Simulation summary

Mn3FeAl4 in P4/mmm, osmium-for-iron substitution, 1 of 4 replaced; r2SCAN (remark: doubtful: it includes the strain energy of another functional's geometry); substitutional energy -0.40 eV
La2Pd4Ga3Al in P-4m2, neutral Ga vacancy (4-fold site), 30-atom cell; PBEsol; electronic DOS in a window of about ±0.4 eV centered on the Fermi energy 0.688 states/eV per atom
ordered PtS0.5Se0.5 in P-4m2, chlorine-for-sulfur substitution, 1 of 8 replaced; HSE06; calculated largest gap near EF 1.146 eV; calculated electronic gap between occupied and empty levels 0.000 eV
ordered Hf0.5Ti0.5Te2 in P2/m, 2D form, 1-layer; optB86b-vdW (remark: doubtful); electronic DOS in a window of about ±0.2 eV centered on the Fermi energy 0.331 states/eV per atom
ScInO3 in R3, cadmium-for-indium substitution (site 1 of 2), 1 of 8 replaced; PBEsol; substitutional energy 3.11 eV
Ti4TaRu in C2/m, zirconium-for-titanium substitution (next to 1 Ru), 1 of 24 replaced; PET-MAD-S 1.6 (machine-learned potential); substitutional energy 0.53 eV
(11-20)-oriented RbLiSnCl6 surface in P312, 13.0 Å slab; r2SCAN+D3(BJ); ionization potential (IP) 6.76 eV
MgAgP in F-43m, neutral Mg vacancy, 24-atom cell, from the pure elements; LAK (remark: doubtful: it includes the strain energy of another functional's geometry); defect formation enthalpy ΔHf 1.81 eV